aqueous-phase Ge-O bond scission by HF in the SiGe oxide model cluster Ge(OH)3-OSiH3, 1 further explicit water, etchant at 1 mol/L, associative path | DLPNO-CCSD(T)/CBS//B3LYP-D4 plus ωB97M-V/SMD solvation (remark: this method missed its lab check) | free energy of the pre-reaction complex with respect to the isolated reactants at 25 °C 26.5 kJ mol⁻¹ | G_rel of the 1st TS (Ge–F formation with 2-fold H transfer, 25 °C, separated reactants as reference) 59.2 kJ mol⁻¹ | ΔG(separated reactants → TS2) at 25 °C with 2 H transfers in TS2 60.1 kJ mol⁻¹ | relative Gibbs energy of the adduct INT2 (25 °C, separated reactants as zero) 32.8 kJ mol⁻¹ | Gibbs free energy of TS3 (Ge-O bond cleavage) relative to the separated reactants at 25 °C 32.0 kJ mol⁻¹ | Gibbs free energy change from the separated reactants to the product complex at 25 °C 21.0 kJ mol⁻¹
acidic H3O⁺-promoted hydrolysis of GeH(OH)2-GeH3 in water breaking the Ge-Ge bond (cluster model of Ge), 1 M etchant, +3 explicit H2O, direct reaction, no adduct formed | LC-ωPBE-D3(BJ)/SMD//B3LYP-D4 (remark: this method missed its lab check; probably too high, as the hydronium must stay beside the bond) | free energy of the pre-reaction complex with respect to the isolated reactants at 25 °C 26.9 kJ mol⁻¹ | G(TS1) − G(separated reactants) for Ge–O formation, Ge–Ge cleavage and H transfer at 25 °C 209.5 kJ mol⁻¹ | free energy at 25 °C of the bond-cleaved intermediate with a new group on the centre, relative to the isolated reactants 190.2 kJ mol⁻¹ | Gibbs free energy change from the separated reactants to the product complex at 25 °C 26.7 kJ mol⁻¹
solution-phase oxidation of the Si-Si linkage of Si(OH)3-Si(SiH3)(GeH3)2 (a molecular cluster representing SiGe) by HO2⁻ in water, reactants plus 3 explicit H2O, etchant conc. 1 M, multistep oxidative route | r2SCAN-D4/SMD//B3LYP-D4 (remark: this method missed its lab check) | free energy of the pre-reaction complex with respect to the isolated reactants at 25 °C -24.9 kJ mol⁻¹ | G_rel of the Si–O bond-forming, H-transfer transition state TS1 (25 °C, zero at separated reactants) 17.9 kJ mol⁻¹ | G_rel of the intermediate (adduct, 25 °C, separated reactants as reference) -10.2 kJ mol⁻¹ | G_rel of TS2 (Si–O formation + Si–Si scission + O–O scission + H transfer, 25 °C, zero at isolated reactants) -18.2 kJ mol⁻¹ | Gibbs free energy change from the separated reactants to the product complex at 25 °C -521.9 kJ mol⁻¹
Si–C cleavage reaction of Si(OH)2F-CH2SiH3 (a cluster modeling SiC or SiCO) with H3PO4 in water, 3 additional explicit H₂O, etchant at 1 mol L⁻¹, associative reaction path | r2SCAN-D4/SMD//B3LYP-D4 (remark: this method missed its lab check) | free energy of the pre-reaction complex with respect to the isolated reactants at 25 °C 18.2 kJ mol⁻¹ | G(TS1) − G(separated reactants) for Si–O formation at 25 °C 40.2 kJ mol⁻¹ | G_rel of the intermediate (adduct, 25 °C, separated reactants as reference) 37.1 kJ mol⁻¹ | ΔG‡ of TS2 for Si–C cleavage with 2 H transfers at 25 °C, measured from the separated reactants 141.8 kJ mol⁻¹ | Gibbs free energy change from the separated reactants to the product complex at 25 °C -60.5 kJ mol⁻¹
HF/H3PO4 attack on the Si–O bond of Si(NH2)(OH)2–OSiH3 (SiON cluster model) in water, with 3 extra water molecules treated explicitly, 1 mol L⁻¹ preassembled etchant, via an associative pathway | ωB97M-V/C-PCM//B3LYP-D4 (remark: this method missed its lab check) | free energy of the pre-reaction complex with respect to the isolated reactants at 25 °C -3.4 kJ mol⁻¹ | G(TS1) − G(separated reactants) for Si–F formation at 25 °C 31.3 kJ mol⁻¹ | G_rel of the intermediate (adduct, 25 °C, separated reactants as reference) -14.5 kJ mol⁻¹ | Gibbs free energy ΔG at 25 °C of the second transition state, involving cleavage of the Si–O bond and 2 hydrogen transfers, referenced to infinitely separated reactants 20.7 kJ mol⁻¹ | Gibbs free energy change from the separated reactants to the product complex at 25 °C 26.1 kJ mol⁻¹
cleavage of the Sc–O bond by H3PO4 in water for the Sc(OH)F(H2O)-OSc(OH)2(H2O) cluster model of Sc2O3, 3 additional explicit waters, etchant concentration 1 mol/L, via initial coordination of the entering group to the metal | PBE0-D3(BJ)/SMD//B3LYP-D4 (remark: this method missed its lab check; includes the metal's uptake of water; the metal may hold too few waters; forms with a further bridge, which can be much lower, were left out) | free energy of the pre-reaction complex with respect to the isolated reactants at 25 °C -112.0 kJ mol⁻¹ | G(TS1) − G(separated reactants) for Sc–O formation at 25 °C -101.2 kJ mol⁻¹ | Gibbs free energy of the first intermediate (bond intact, new non-water ligand on the metal) relative to the separated reactants at 25 °C -135.4 kJ mol⁻¹ | ΔG(separated reactants → transition state 2) for forming the Sc–O bond at 25 °C -117.7 kJ mol⁻¹ | second-intermediate free energy referenced to the free reactants (bond not yet broken, entering group other than water bonded to the metal, 25 °C) -137.8 kJ mol⁻¹ | Gibbs free energy of TS3 (Sc-O bond cleavage) relative to the separated reactants at 25 °C -88.1 kJ mol⁻¹
aqueous cleavage of the Si-H bond of Si(OSiH3)(SiH3)2-H (a cluster model of silicon's native oxide) by acid hydrolysis with H3O⁺, 1 M etchant, +3 explicit H2O, direct reaction, no adduct formed | ωB97M-V/SMD//B3LYP-D4 (remark: this method missed its lab check; probably too high, as the hydronium must stay beside the bond) | free energy of the pre-reaction complex with respect to the isolated reactants at 25 °C 42.8 kJ mol⁻¹ | Gibbs free energy change from the separated reactants to the product complex at 25 °C -23.7 kJ mol⁻¹
aqueous-phase silicon–nitrogen bond scission by H2PO4⁻ in silicon oxynitride modeled as the Si(OSiH3)2(NH2)-NHSiH3 cluster, 3 additional explicit H₂O, etchant at 1 mol L⁻¹, associative reaction path | ωB97M-V/C-PCM//B3LYP-D4 (remark: this method missed its lab check) | free energy of the pre-reaction complex with respect to the isolated reactants at 25 °C 17.7 kJ mol⁻¹ | Gibbs energy change from the separated reactants to the first intermediate (adduct) at 25 °C -8.8 kJ mol⁻¹ | Gibbs free energy of the second transition state (H transfer) relative to the separated reactants at 25 °C 25.1 kJ mol⁻¹ | relative Gibbs energy of the adduct INT2 (25 °C, separated reactants as zero) 20.6 kJ mol⁻¹ | Gibbs free energy of TS3 (Si-N bond cleavage) relative to the separated reactants at 25 °C 37.7 kJ mol⁻¹ | Gibbs free energy change from the separated reactants to the product complex at 25 °C -45.1 kJ mol⁻¹
aqueous oxidation of the Si-P bond of SiH2(OH)-PH2 (a cluster model of phosphorus-doped silicon) by H2O2 with HCl, stepwise oxidation mechanism, with 3 additional explicit waters, etchant as a preformed complex at 1 M | DLPNO-CCSD(T)/CBS//B3LYP-D4 plus ωB97M-V/SMD solvation (remark: this method missed its lab check) | free energy of the pre-reaction complex with respect to the isolated reactants at 25 °C 19.0 kJ mol⁻¹ | G_rel of the 1st TS (Si–O formation with 2-fold H transfer, 25 °C, separated reactants as reference) 63.3 kJ mol⁻¹ | G_rel of the intermediate (adduct, 25 °C, separated reactants as reference) 49.7 kJ mol⁻¹ | ΔG‡ of TS2 measured from the separated reactants at 25 °C (P–O formation with Si–P and O–O scission and H transfer) 87.0 kJ mol⁻¹ | Gibbs free energy change from the separated reactants to the product complex at 25 °C -422.9 kJ mol⁻¹
Ge-Si oxidation reaction of Ge(OH)F2-SiH3 (a molecular model of SiGe) with aqueous peroxyacetic acid, reactants plus 3 explicit H2O, etchant conc. 1 M, multistep oxidative route | r2SCAN-D4/SMD//B3LYP-D4 (remark: this method missed its lab check) | free energy of the pre-reaction complex with respect to the isolated reactants at 25 °C 15.2 kJ mol⁻¹ | Gibbs energy of the first intermediate relative to the separated reactants (with the bond broken and nothing in its place, 25 °C) -8.0 kJ/mol | ΔG(separated reactants → TS2) at 25 °C with 2 H transfers in TS2 -12.4 kJ mol⁻¹ | G_IM2 − ΣG(isolated reactants) at 25 °C (bond-cleaved intermediate with the vacated site unoccupied) -23.7 kJ mol⁻¹ | Gibbs energy of the third transition state relative to the separated reactants (2 Ge-O bonds form, O-O breaks and H transfer, 25 °C) -14.4 kJ/mol | Gibbs free energy change from the separated reactants to the product complex at 25 °C -422.3 kJ mol⁻¹
rupture of the Si–N linkage of Si(OH)2F-NHSiH3, a molecular model of silicon nitride, by HF together with H3PO4 in aqueous medium, with 3 extra water molecules treated explicitly, 1 mol L⁻¹ preassembled etchant, via an associative pathway | r2SCAN-D4/SMD//B3LYP-D4 (remark: this method missed its lab check) | free energy of the pre-reaction complex with respect to the isolated reactants at 25 °C 5.1 kJ mol⁻¹ | G(TS1) − G(separated reactants) for Si–O formation at 25 °C 40.5 kJ mol⁻¹ | Gibbs energy change from the separated reactants to the first intermediate (adduct) at 25 °C 1.0 kJ mol⁻¹ | Gibbs free energy of TS2 (Si–F bond formation with H transfer) relative to the separated reactants at 25 °C 39.6 kJ mol⁻¹ | relative Gibbs energy of the adduct INT2 (25 °C, separated reactants as zero) -18.0 kJ mol⁻¹ | Gibbs free energy of TS3 (Si-O bond cleavage) relative to the separated reactants at 25 °C 3.3 kJ mol⁻¹
aqueous-phase oxidation of Si(OH)F-Si at its Si-Si bond (edge site, H-passivated Si10 cluster, (100) model) by H2O2 with HF, stepwise oxidation mechanism, with 3 additional explicit waters, etchant as a preformed complex at 1 M | ωB97M-V/C-PCM//B3LYP-D4 (remark: this method missed its lab check) | free energy of the pre-reaction complex with respect to the isolated reactants at 25 °C 32.6 kJ mol⁻¹ | G_rel of the Si–O bond-forming, H-transfer transition state TS1 (25 °C, zero at separated reactants) 59.9 kJ mol⁻¹ | G_rel of the intermediate (adduct, 25 °C, separated reactants as reference) 50.4 kJ mol⁻¹ | G_rel of TS2 (Si–O formation + Si–Si scission + O–O scission + H transfer, 25 °C, zero at isolated reactants) 72.1 kJ mol⁻¹ | Gibbs free energy change from the separated reactants to the product complex at 25 °C -505.4 kJ mol⁻¹
HF2⁻ etching of the Si–Sb bond of SiF3–SbH2 in water, a cluster representation of antimony-doped silicon, 3 additional explicit H₂O, etchant at 1 mol L⁻¹, associative reaction path | ωB97M-V/SMD//B3LYP-D4 (remark: this method missed its lab check) | free energy of the pre-reaction complex with respect to the isolated reactants at 25 °C 24.5 kJ mol⁻¹ | G(TS1) − G(separated reactants) for Si–F formation at 25 °C 25.4 kJ mol⁻¹ | Gibbs energy change from the separated reactants to the first intermediate (adduct) at 25 °C -8.8 kJ mol⁻¹ | Gibbs free energy of TS2 (Si–F bond formation with H transfer) relative to the separated reactants at 25 °C 10.9 kJ mol⁻¹ | relative Gibbs energy of the adduct INT2 (25 °C, separated reactants as zero) -8.1 kJ mol⁻¹ | G_rel of intermediate 3 (bond cleaved, new substituent on the central atom, 25 °C, zero at isolated reactants) -14.3 kJ mol⁻¹
aqueous-phase Si–F bond cleavage by H2O in a Si(SiH3)3–F cluster representing silicon after halogen etching, 1 additional explicit water molecule(s), neat water, direct mechanism without adduct | ωB97M-V/C-PCM//B3LYP-D4 (remark: this method missed its lab check) | free energy of the pre-reaction complex with respect to the isolated reactants at 25 °C 15.2 kJ mol⁻¹ | Gibbs energy at 25 °C of the activated complex (formation of Si–O, rupture of Si–F, 2 hydrogen transfers) taking the separated reactants as zero 104.0 kJ mol⁻¹ | Gibbs free energy change from the separated reactants to the product complex at 25 °C 29.0 kJ mol⁻¹
aqueous Sn-O scission with OH⁻ as the etching species (Sn(OH)2F-OSn(OH)3 cluster for SnO2), hydrolysis reaction, 3 additional explicit waters, etchant concentration 1 mol/L | LC-ωPBE-D3(BJ)/SMD//B3LYP-D4 (remark: this method missed its lab check; includes the metal's uptake of water; the metal may hold too few waters; forms with a further bridge, which can be much lower, were left out) | free energy of the pre-reaction complex with respect to the isolated reactants at 25 °C -169.7 kJ mol⁻¹ | Gibbs free energy of activation for Sn–O bond cleavage at 25 °C relative to the separated reactants -122.4 kJ mol⁻¹
the aqueous cleavage of the Si-Cl bond of Si(SiH3)3-Cl (a cluster model of silicon after a halogen's etch) by acid hydrolysis with H3O⁺, 4 further explicit waters, etchant at 1 mol/L, associative path | ωB97M-V/C-PCM//B3LYP-D4 (remark: this method missed its lab check; probably too high, as the hydronium must stay beside the bond) | free energy of the pre-reaction complex with respect to the isolated reactants at 25 °C 38.0 kJ mol⁻¹ | G_rel of the intermediate (adduct, 25 °C, separated reactants as reference) 54.5 kJ mol⁻¹ | Gibbs free energy ΔG at 25 °C of the second transition state, involving cleavage of the Si–Cl bond and 2 hydrogen transfers, referenced to infinitely separated reactants 68.5 kJ mol⁻¹ | Gibbs free energy change from the separated reactants to the product complex at 25 °C 63.8 kJ mol⁻¹